Formula; Space group; Method; V/N [A^3/atom]
SrNiBr6; R-3m; PBEsol; 28.2